beta-GeS2, point defect In_{Ge}; the study of a defect (r2SCAN+rVV10, against HSE06's band edges, with one trapped carrier's self-interaction removed); ΔH_f of the defect at E_F = E_VBM + E_g/2 in its most favorable growth limit: 0.78 eV
CuInSiS4 in I-4, point defect V_{S}; the study of a defect (r2SCAN, against HSE06's band edges); ΔH_f of the defect at E_F = E_VBM + E_g/2 in its most favorable growth limit: 1.24 eV
Al2HfO5 in Cmcm, point defect Cl_{i}; the study of a defect (r2SCAN, against HSE06's band edges); ΔH_f of the defect at E_F = E_VBM + E_g/2 in its most favorable growth limit: 2.41 eV; interstitial E_f at E_F = E_g/2 (elemental chemical potential): 1.21 eV
Cu2ZnGeTeS3 in Cm, point defect Rh_{Cu}; the study of a defect (r2SCAN, against HSE06's band edges); ΔH_f of the defect at E_F = E_VBM + E_g/2 in its most favorable growth limit: 2.30 eV
Cu2Al2Se3S in C2, point defect Ag_{Al}; the study of a defect (r2SCAN, against HSE06's band edges); ΔH_f of the defect at E_F = E_VBM + E_g/2 in its most favorable growth limit: 0.56 eV
BaMgO2 in P3121, point defect Ni_{i}; the study of a defect (r2SCAN, against HSE06's band edges); ΔH_f of the defect at E_F = E_VBM + E_g/2 in its most favorable growth limit: 2.17 eV; interstitial E_f at E_F = E_g/2 (elemental chemical potential): 2.17 eV
MgB7 in Imma, point defect Li_{i}; the study of a defect (r2SCAN, against HSE06's band edges); ΔH_f of the defect at E_F = E_VBM + E_g/2 in its most favorable growth limit: 0.67 eV; interstitial E_f at E_F = E_g/2 (elemental chemical potential): -0.03 eV
moganite (SiO2) in C2/c, interstitial Ag; the study of a defect (r2SCAN, against HSE06's band edges); ΔH_f of the defect at E_F = E_VBM + E_g/2 in its most favorable growth limit: 2.60 eV; interstitial E_f at E_F = E_g/2 (elemental chemical potential): 2.60 eV
MgTiN2 in R-3m, Bi on Ti's site; the study of a defect (r2SCAN, against HSE06's band edges); ΔH_f of the defect at E_F = E_VBM + E_g/2 in its most favorable growth limit: 4.83 eV
BaSr2O3 in P-3m1, point defect S_{i}; the study of a defect (r2SCAN, against HSE06's band edges); ΔH_f of the defect at E_F = E_VBM + E_g/2 in its most favorable growth limit: 3.80 eV; interstitial E_f at E_F = E_g/2 (elemental chemical potential): 2.00 eV
monoclinic Ga2O3, point defect P_{i}; the study of a defect (r2SCAN, against HSE06's band edges); ΔH_f of the defect at E_F = E_VBM + E_g/2 in its most favorable growth limit: 0.96 eV; interstitial E_f at E_F = E_g/2 (elemental chemical potential): 0.31 eV
BeZnGe2As4 in I-42m, point defect Ag_{Zn}; the study of a defect (r2SCAN, against HSE06's band edges); ΔH_f of the defect at E_F = E_VBM + E_g/2 in its most favorable growth limit: 1.12 eV